formula; space group; system; functional; remark; result
zinc-blende GeSi; -; gallium–vacancy complex (Ga_Si–Vac_Si), an ordered alloy, in its lowest form at each charge; HSE06 hybrid DFT; "it may have changed its form; not checked against measurements"; formation energy shift for q = 0 under -2% in-plane biaxial strain on (001), energetically preferred orientation -451 meV
carbon; Fd-3m; arsenic–oxygen complex (As_C–O_C), in its lowest form at each charge; HSE06 hybrid DFT; "the pair may not be bound; a charge isn't stable at this strain"; "change in defect formation energy at -2% biaxial strain in the (001) plane, most favorable orientation, charge state +2, Fermi level at the VBM 1405 meV; change in defect formation energy at +2% biaxial strain in the (001) plane, most favorable orientation, charge state +2, Fermi level at the VBM -947 meV"
diamond cubic Si; Fd-3m; Co on Si's site, in its lowest form at each charge; HSE06 hybrid DFT; a charge isn't stable at this strain; "change in defect formation energy at -2% biaxial strain in the (001) plane, most favorable orientation, charge state -2, Fermi level at the VBM -224 meV; change in defect formation energy at +2% biaxial strain in the (001) plane, most favorable orientation, charge state -2, Fermi level at the VBM -358 meV"